DFT results

When a surface Zr atom (bonded to 6 O, and to O of the adsorbate; 1.3 Å below the adsorbate-free surface's top heavy atom) beside intact adsorbed SiMe3(OEt) on monoclinic ZrO2(-111) hydroxylated to 4.5 bridged OH groups/nm² (coverage 0.75 per nm²) is calculated with r²SCAN on r²SCAN+rVV10 geometries (remark: a bond of the surface opens), the ground-state QTAIM charge of Zr is 2.67 e and the QTAIM charge of Zr in the presence of the core hole, including the hole's charge is 2.71 e. When Mg on Hf's site next to Ti on Hf's site in HfZrO4 (Pc) (polar orthorhombic phase, Hf and Zr in alternate (001) planes, charge 0) is calculated with r²SCAN, the q_Bader(Zr) for one atom 4.5 Å from the defect center is 2.67 e, the q_Bader(O) for one atom 4.8 Å from the defect center is -1.32 e and the q_Bader(Zr) for one atom 4.9 Å from the defect center is 2.68 e.